Calculated properties

We ran HSE06+D3(BJ) on 2H-TaS2 and found that its density of states N(E) averaged over approximately EF ± 0.4 eV is 0.516 states/eV per atom and its energy relative to the Fmm2 phase is -3.60 meV per atom.

We ran MS-PBEl on trigonal V2W4C3N3 [P3m1, No. 156] and found that its density of states N(E) averaged over approximately EF ± 0.4 eV is 0.287 states/eV per atom.

We ran vdW-DF-C09 on Ti5CrMn6 [Immm] and found that its density of states N(E) averaged over approximately EF ± 0.4 eV is 0.935 states/eV per atom.

We ran PBEsol on orthorhombic CrAl2 [Pnma, No. 62] (spins alternating (010) planes) and found that its density of states N(E) averaged over approximately EF ± 0.4 eV is 0.660 states/eV per atom, its highest spin moment of any atom is 1.705 Bohr magnetons and its energy relative to the FM-initialized state is 22.81 meV per Cr atom.

We ran r2SCAN+D3(BJ) on monoclinic Hf3SnO2 [C2/m, No. 12] and found that its density of states N(E) averaged over approximately EF ± 0.4 eV is 0.353 states/eV per atom.

When trigonal B2NAs [P3m1, No. 156] is calculated with LDA, the density of states N(E) averaged over approximately EF ± 0.4 eV is 0.204 states/eV per atom.

We ran PBEsol on hexagonal MgCo6As4 [P-6m2, No. 187] and found that its density of states N(E) averaged over approximately EF ± 0.4 eV is 0.674 states/eV per atom.

When trigonal Nb2WSi3C6 [P3m1, No. 156] (+2% uniaxial strain along [1-100]) is calculated with v2-sregTM, the density of states N(E) averaged over approximately EF ± 0.4 eV is 0.276 states/eV per atom.

When RuPd2NiSi4 [Pm] is calculated with optB88-vdW, the density of states N(E) averaged over approximately EF ± 0.4 eV is 0.272 states/eV per atom.

When orthorhombic NbW [Cmmm, No. 65] is calculated with HSE06, the density of states N(E) averaged over approximately EF ± 0.4 eV is 0.637 states/eV per atom.

When trigonal TiV3S5Te3 [P3m1, No. 156] is calculated with r2SCAN+D3(BJ), the density of states N(E) averaged over approximately EF ± 0.4 eV is 0.458 states/eV per atom, the DOS spin polarization near EF is 4.27 % and the highest spin moment of any atom is 1.227 Bohr magnetons.

We ran OFR2 on trigonal Hf2Zr2NbS10 [P3m1, No. 156] (at 0.5 GPa) and found that its density of states N(E) averaged over approximately EF ± 0.4 eV is 0.207 states/eV per atom.

We ran HSEsol on tetragonal Co2AgCu [P4mm, No. 99] (remark: doubtful: the cells may be in different spin or electronic states, so their differences needn't come from the stated change) and found that its density of states N(E) averaged over approximately EF ± 0.4 eV is 0.394 states/eV per atom, its DOS spin polarization near EF is -43.72 % and its highest spin moment of any atom is 2.067 Bohr magnetons.

We ran r2SCAN on Nb7Co6 μ phase (-1% uniaxial strain along [1-100]) and found that its density of states N(E) averaged over approximately EF ± 0.4 eV is 1.011 states/eV per atom, its E(ε) − E(0) is 1.579 meV per atom and its uniaxial stress (tension positive) is -3.140 GPa.

We ran PBEsol on tetragonal MnGaSn [I4/mmm, No. 139] (spins ferromagnetic) and found that its density of states N(E) averaged over approximately EF ± 0.4 eV is 0.608 states/eV per atom, its DOS spin polarization near EF is -9.98 % and its highest spin moment of any atom is 2.205 Bohr magnetons.

We ran HSE06 on Sc3Ag3VTe8 [R-3m] and found that its density of states N(E) averaged over approximately EF ± 0.4 eV is 0.230 states/eV per atom, its DOS spin polarization near EF is 9.90 % and its highest spin moment of any atom is 2.073 Bohr magnetons.

When TiAl3Cu12 [Fmm2] (+1% uniaxial strain along [100]) is calculated with PBEsol, the density of states N(E) averaged over approximately EF ± 0.4 eV is 0.321 states/eV per atom, the E(ε) − E(0) is 0.794 meV per atom and the uniaxial stress (tension positive) is 2.261 GPa.

We ran PBEsol on rhombohedral Mo7Co6 [R-3m, No. 166] (+4.5% uniaxial strain along [1-100]) and found that its density of states N(E) averaged over approximately EF ± 0.4 eV is 1.065 states/eV per atom, its E(ε) − E(0) is 24.17 meV per atom and its uniaxial stress (tension positive) is 13.81 GPa.

When hexagonal Ta2Cr2AlC3 [P63/mmc, No. 194] (-0.5% biaxial strain in the (0001) plane) is calculated with r2SCAN, the density of states N(E) averaged over approximately EF ± 0.4 eV is 0.233 states/eV per atom, the DOS spin polarization near EF is 5.10 % and the highest spin moment of any atom is 1.695 Bohr magnetons.

When trigonal W2MoSiC4 [P3m1, No. 156] (P3m1 order with 30% unlike pairs) is calculated with r2SCAN, the density of states N(E) averaged over approximately EF ± 0.4 eV is 0.492 states/eV per atom and the energy relative to the P3m1 ordering with 20% unlike pairs is 3.165 meV per atom.

We ran r2SCAN on trigonal Zr3TaAl2C2 [P-3m1, No. 164] and found that its density of states N(E) averaged over approximately EF ± 0.4 eV is 0.360 states/eV per atom.

We ran BEEF-vdW on CrAu5 [C2/m] (+1% uniaxial strain along [001]) and found that its density of states N(E) averaged over approximately EF ± 0.4 eV is 0.387 states/eV per atom and its highest spin moment of any atom is 3.700 Bohr magnetons.

When monoclinic YCoNi3Sn6 [Cm, No. 8] (-3% biaxial strain in the (001) plane, other dimensions held) is calculated with BLYP, the density of states N(E) averaged over approximately EF ± 0.4 eV is 0.551 states/eV per atom.

When orthorhombic Co6GaAl5 [Cmmm, No. 65] (+1% biaxial strain in the (001) plane) is calculated with WC, the density of states N(E) averaged over approximately EF ± 0.4 eV is 0.527 states/eV per atom.